Ba2AuI3 (P21/m), neutral I vacancy by r²SCAN+rVV10 -> change of the net moment by a vacancy 0.00 μB
InHf₄Sn₂N₃ (indium hafnium tin nitride) (R-3m), neutral In vacancy by DFT-r2SCAN -> change of the net moment by a vacancy 0.00 μB
NaSr4SiS4 (Pban), neutral S vacancy by DFT-r2SCAN -> change of the net moment by a vacancy 0.00 μB
Sr6In2NF (I4/mmm), neutral N vacancy by DFT-r2SCAN -> change of the net moment by a vacancy 0.05 μB
Cu₂ZnSiTe₂Se₂ (C2), neutral Te vacancy by DFT-r2SCAN -> change of the net moment by a vacancy 0.00 μB
Hf3N4 (Fd-3m), neutral N vacancy by DFT-r2SCAN -> change of the net moment by a vacancy 0.00 μB
BiAsTe₃ (Fdd2), neutral Bi vacancy by r²SCAN+rVV10 -> change of the net moment by a vacancy 0.00 μB
Cs2BeSiTe2Se2 (C2), neutral Si vacancy by DFT-r2SCAN -> change of the net moment by a vacancy 0.00 μB
Sr₅Bi₂Te₂ (strontium bismuth telluride) (P2₁/c), neutral Te vacancy by r²SCAN+rVV10 -> change of the net moment by a vacancy 0.00 μB
Y₅NbWO₁₂ (yttrium niobium tungsten oxide) (C2), neutral W vacancy by DFT-r2SCAN -> change of the net moment by a vacancy 0.00 μB
BaIrTe₃ (barium iridium telluride) (Pnma), neutral Ba vacancy by DFT-r2SCAN -> change of the net moment by a vacancy 0.00 μB
Zn₂OH(OH) (Pmn2₁), neutral Zn vacancy by DFT-r2SCAN -> change of the net moment by a vacancy 0.00 μB
Sr2MgCdAs2Se (P2/m), neutral Se vacancy by DFT-r2SCAN -> change of the net moment by a vacancy 0.00 μB
isoferroplatinum (FePt₃), neutral Pt vacancy by DFT-r2SCAN -> change of the net moment by a vacancy 0.21 μB
Ca₂MgZnAs₂Se (R3m), neutral Se vacancy by DFT-r2SCAN -> change of the net moment by a vacancy 0.00 μB
V3(PO4)2 (Cmce), neutral V vacancy by r²SCAN+U -> change of the net moment by a vacancy 2.44 μB
Nb₄CuC₂ (niobium copper carbide) (P6₃/mmc), neutral C vacancy by DFT-r2SCAN -> change of the net moment by a vacancy 0.00 μB
Cu₂VO₄ (copper vanadium oxide) (I4₁/amd), neutral O vacancy by DFT-r2SCAN -> change of the net moment by a vacancy -2 μB
Hf₆Nb₄₃Ge₂₃ (hafnium niobium germanide) (Pm), neutral Nb vacancy by DFT-r2SCAN -> change of the net moment by a vacancy 0.00 μB
Mn₈Sb₁₅AsO₃₃ (Pm), neutral O vacancy by r²SCAN+U -> change of the net moment by a vacancy 0.00 μB
BaCoN (barium cobalt nitride) (P4/mmm), neutral N vacancy by DFT-r2SCAN -> change of the net moment by a vacancy 0.00 μB
wurtsalt ZnZrN₂, neutral N vacancy by DFT-r2SCAN -> change of the net moment by a vacancy 0.00 μB
Ta₂BN (Cmcm), neutral N vacancy by DFT-r2SCAN -> change of the net moment by a vacancy 0.00 μB
PtTi35N36 (P4/mmm), neutral N vacancy by DFT-r2SCAN -> change of the net moment by a vacancy 0.00 μB
AgInSe2 (R-3m), neutral In vacancy by r²SCAN+rVV10 -> change of the net moment by a vacancy 0.00 μB
La₃AsSe₃ (R3c), neutral Se vacancy by r²SCAN+rVV10 -> change of the net moment by a vacancy 0.00 μB
Pd7Se4 (P21212), neutral Se vacancy by DFT-r2SCAN -> change of the net moment by a vacancy 0.00 μB
CoHf₄(AsO₄)₆ (R-3), neutral O vacancy by r²SCAN+U -> change of the net moment by a vacancy 0.00 μB
Na₂BiNbO₆ (sodium bismuth niobium oxide) (P2₁/c), neutral O vacancy by DFT-r2SCAN -> change of the net moment by a vacancy 0.00 μB
Li₂Ba₂AgAsTe₂ (P6₃/mmc), neutral Te vacancy by r²SCAN+rVV10 -> change of the net moment by a vacancy 0.00 μB
BeCo₃Al₈O₁₆ (beryllium cobalt aluminum oxide) (P6₃mc), neutral O vacancy by r²SCAN+U -> change of the net moment by a vacancy 0.00 μB
Mn₁₀AlSi₉N₂₀ (P1), neutral N vacancy by DFT-r2SCAN -> change of the net moment by a vacancy 0.72 μB